interface between TaV<sub>2</sub> and CdS (000-1) / r²SCAN with HSE06 band edges (remark: this method failed its lab check) / E<sub>c</sub> − E<sub>F</sub> at the interface: 0.28 eV / E<sub>F</sub> − E<sub>v</sub> at the interface: 1.88 eV
Zr (10-10) contact to Se (10-10) / r²SCAN+rVV10 with HSE06 band edges (remark: this method failed a lab check: a barrier's change between two metals on one substrate) / E<sub>c</sub> − E<sub>F</sub> at the interface: 1.39 eV / E<sub>F</sub> − E<sub>v</sub> at the interface: 0.18 eV
interface between HfRu and GaSb (001) / r²SCAN with HSE06 band edges (remark: this method failed its lab check) / E<sub>c</sub> − E<sub>F</sub> at the interface: 0.38 eV / E<sub>F</sub> − E<sub>v</sub> at the interface: 0.16 eV
interface between Zr<sub>5</sub>Ge<sub>3</sub> and α-Ga<sub>2</sub>O<sub>3</sub> (0001) / r²SCAN with HSE06 band edges (remark: this method failed its lab check) / E<sub>c</sub> − E<sub>F</sub> at the interface: 0.11 eV / E<sub>F</sub> − E<sub>v</sub> at the interface: 4.51 eV
HfPd3 on AlN(000-1) / r²SCAN with HSE06 band edges (remark: this method failed its lab check) / E<sub>c</sub> − E<sub>F</sub> at the interface: 3.04 eV / E<sub>F</sub> − E<sub>v</sub> at the interface: 2.57 eV
Ru (10-11) contact to InGaN<sub>2</sub> (010) [wurtzite (10-10)] / r²SCAN+rVV10 with HSE06 band edges (remark: this method failed a lab check: a barrier's change between two metals on one substrate) / E<sub>c</sub> − E<sub>F</sub> at the interface: -0.15 eV / E<sub>F</sub> − E<sub>v</sub> at the interface: 1.75 eV
interface between Gd<sub>3</sub>Si<sub>5</sub> and AlAs (001) / r²SCAN with HSE06 band edges (remark: this method failed a lab check: a barrier's change between two contacts on one III–V crystal; this method failed a lab check: a barrier's change between two nitrides or other such compounds on Si or Ge; 4f levels left out) / E<sub>c</sub> − E<sub>F</sub> at the interface: 0.32 eV / E<sub>F</sub> − E<sub>v</sub> at the interface: 1.67 eV
interface between TaN and AlGaSb<sub>2</sub> (001) / r²SCAN with HSE06 band edges (remark: this method failed a lab check: a barrier's change between two contacts on one III–V crystal; this method failed a lab check: a barrier's change between two nitrides or other such compounds on Si or Ge) / E<sub>c</sub> − E<sub>F</sub> at the interface: 0.34 eV / E<sub>F</sub> − E<sub>v</sub> at the interface: 0.51 eV